## isolated slab of 4 cation layers cleaved from bulk brookite TiO2 parallel to (010), indexed on a 9.2 × 5.4 × 5.1 Å cell, bare
HSE06 on r2SCAN+rVV10 geometries results
remark: not checked against measurements
surface energy γ (mean of both faces): 0.9 J/m^2
unsigned vacuum potential jump ΔV_vac between opposite faces: 0.00 eV

## F_O in amorphous In-Ga-Zn-O (In:Ga:Zn = 5:1:6), mean over sites, Fermi level at the conduction band minimum, against ½F2 and ½O2
DFT-r2SCAN results
remark: a learned potential made the glass; not checked against measurements; some sites trap no further electrons
E_f (q = +1): -1.50 eV

## gas-phase reaction Zr(NMe2)3(OiPr) → Zr(NMe2)2(OiPr) + NMe2
PBE0-D3(BJ) results
r(Zr-N), leaving ligand, reactant geometry: 2.047 angstrom
total Wiberg-Mayer bond order to the leaving ligand: 0.95
relaxed bond force constant k_relaxed for the bond that dissociates: 281 N/m
Q_Bader(L), L = leaving ligand, reactant geometry: -0.59 e
vertical electronic dissociation energy (unrelaxed fragments): 387 kJ/mol

## cubic NiAl (space group #221), freestanding 1.07-nm-thick (111)-oriented thin film, 13 atomic layers, both faces Al-terminated, with 7.1 H atoms/nm² adsorbed in an ordered layer on the top face, 300 K, current along [10-1]
PBEsol on rescaled r2SCAN geometries results
remark: not checked against measurements
ballistic-limit G/W (chemical potential shift Δμ = -0.2 eV): 8.95 G₀/nm
ballistic-limit G/W (chemical potential shift Δμ = -0.1 eV): 9.65 G₀/nm
ballistic-limit G/W (chemical potential shift Δμ = +0.1 eV): 10.2 G₀/nm
ballistic-limit G/W (chemical potential shift Δμ = +0.2 eV): 9.96 G₀/nm

## m-ZrO2(-111) hydroxylated with 4.5 bridging OH nm⁻², reaction O-H* + HfCl4 → O-HfCl3* + HCl at a full inhibitor layer of butylphosphonic acid (bound by BuPO3H2 + OH* → PC4H10O3* + H2O; 4.5 per nm²), less one molecule per cell,, 1.33 nm² cell
HSE06-D3(BJ)//r2SCAN+rVV10 results
remark: not checked against measurements; other bonds change too; the reference layer relaxed to a lower form; the separated products may be too high
reaction energy from the separated reactants to the separated products: -0.30 eV

## dissociation of adsorbed Si2 into 2 adsorbed Si atoms on Ru(10-15)
harmonic transition-state theory on optB88-vdW//rev-vdW-DF2 results
remark: the same calculation in rev-vdW-DF2 missed its lab check on barriers
log10 of the reverse rate coefficient in s⁻¹ per surface site at 300 °C, for unit coverages of the reacting species: 5.0

## H interstitial in amorphous In-Ga-Zn-O (In:Ga:Zn = 3:1:1), 168-atom sample no. 8
HISS results
remark: a learned potential made the glass; the activation energy is too high, to judge by measurements; the highest saddle's energy is only estimated
long-range diffusion barrier relative to the most stable site, q = +1: 1.69 eV

## a 5-layer stack of WS2 in AbA BcB CaC AbA BaB stacking, sites lettered from the bottom, anions in capitals
HSE06 on r2SCAN+rVV10 geometries results
remark: not checked against measurements
energy of the conduction band bottom at K with the top-side vacuum level set to zero: -3.948 eV
layer 1 contribution to the CBM (layers counted from the bottom): 100 %
layer 2 contribution to the CBM (layers counted from the bottom): 0.00 %
layer 3 contribution to the CBM (layers counted from the bottom): 0.00 %
layer 4 contribution to the CBM (layers counted from the bottom): 0.00 %
layer 5 contribution to the CBM (layers counted from the bottom): 0.00 %